First-principles data

Q: What does DFT-LDA give for a sheet of HfSeTe (P3m1, no. 156) (1 layer thick)?
A: The cleaving energy is 0.24 J/m2.

Task: estimate the r2SCAN meta-GGA result for a (11-20)-oriented surface of C2NbTa (P-6m2, no. 187) (7.5 Å slab).
Answer: work function φ 3.82 eV

Task: estimate the DFT (PBEsol) result for C6Si5Ta (P3m1, no. 156) (remark: doubtful: the average over energy may be far from the value at the Fermi level itself, and can even change the other way).
Answer: near-Fermi-level density of states (DOS, window half-width ≈ 0.4 eV) 0.183 states/eV per atom

Task: estimate the revPBE result for a (110) film of GaAs (about 8 Å thick, with Sb for the outermost As).
Answer: electron affinity 3.43 eV

Task: estimate the WC result for a (001)-oriented surface of AuIn2Sn2 (C2/m, no. 12) (12.7 Å slab).
Answer: work function φ 4.06 eV

Task: estimate the PBE+D3(BJ) result for a sheet of TeCrO6 (Pm) (1 layer) (remark: doubtful).
Answer: electron affinity 6.81 eV

Task: estimate the DFT-LDA result for H_i⁰ in ε-NTi2 (cell size N_atoms = 24).
Answer: near-Fermi-level density of states (DOS, window half-width ≈ 0.4 eV) 0.501 states/eV per atom

Task: estimate the r2SCAN+rVV10 result for TaSnSe4 (P-3m1).
Answer: near-Fermi-level density of states (DOS, window half-width ≈ 0.4 eV) 0.291 states/eV per atom

Task: estimate the DFT (PBE) result for a (110)-oriented surface of CaCl2 (Fm-3m, no. 225) (9.4 Å slab) (remark: doubtful: it includes the strain energy of another functional's geometry).
Answer: surface energy σ 0.20 J/m2

Q: What does PET-OMat-S (machine-learned potential) give for C substituting for Ge in diamond-cubic Ge (Fd-3m) (1 in 32)?
A: The ΔE_sub is 2.19 eV.

Task: estimate the rev-vdW-DF2 result for Mo_Zr in Ti2Zr (P-6m2, no. 187) (1 out of 12) (remark: doubtful: it includes the strain energy of another functional's geometry).
Answer: ΔE_sub 0.08 eV

In the lab, CaO (Fm-3m) shows a mean surface energy of 1.31 J/m² (296 K, total surface energy, heat of solution).
Q: What does r2SCAN meta-GGA give for the (110) surface of rock-salt CaO (Fm-3m) (3.4 Å film) (remark: doubtful: it includes the strain energy of another functional's geometry)?
A: The surface energy σ is 1.37 J/m2.